DFT results

AlV2F9 (P-3m1) by r2SCAN+U → D_calc 3.07 g/cc, formation energy with respect to competing phases 24 meV atom⁻¹
Tc5RuSb (P21/m), no spin by DFT-r2SCAN → D_calc 11.34 g/cc, energy of cohesion 5.62 eV per atom, total DOS at the Fermi energy 0.917 per eV per atom
Sr2ZrSe4 (P21/c) by DFT-r2SCAN → D_calc 4.89 g/cc, formation energy with respect to competing phases 73 meV atom⁻¹, energy of cohesion 4.73 eV per atom
LaVMn2 (P21/c) by DFT-r2SCAN → D_calc 6.09 g/cc, formation energy with respect to competing phases 47 meV atom⁻¹, energy of cohesion 3.84 eV per atom, total DOS at the Fermi energy 0.60 per eV per atom
Bi2Pd4Se7 (C2/m), no spin by r2SCAN+rVV10 → D_calc 6.85 g/cc, energy of cohesion 3.47 eV per atom, total DOS at the Fermi energy 0.045 per eV per atom
Co2Fe6V3O16(PO4) (C2) by r2SCAN+U → D_calc 4.17 g/cc, formation energy with respect to competing phases 43 meV atom⁻¹
NdYSc2O6 (I-4m2) by DFT-r2SCAN → D_calc 4.46 g/cc, formation energy with respect to competing phases 167 meV atom⁻¹
CaMgMnP2 (P3m1) by DFT-r2SCAN → D_calc 2.91 g/cc, formation energy with respect to competing phases 29 meV atom⁻¹, energy of cohesion 3.80 eV per atom
MgMnScO4 (Cm) by r2SCAN+U → D_calc 3.95 g/cc, formation energy with respect to competing phases 61 meV atom⁻¹
CuAgBi (P1) by r2SCAN+rVV10 → D_calc 9.73 g/cc, formation energy with respect to competing phases 55 meV atom⁻¹, energy of cohesion 3.23 eV per atom, total DOS at the Fermi energy 0.25 per eV per atom
Rb2GeF6 (I-42m) by DFT-r2SCAN → D_calc 2.85 g/cc, formation energy with respect to competing phases 420 meV atom⁻¹, energy of cohesion 3.77 eV per atom
Zn2HfGeO6 (R3) by DFT-r2SCAN → D_calc 7.45 g/cc, formation energy with respect to competing phases 112 meV atom⁻¹, energy of cohesion 5.28 eV per atom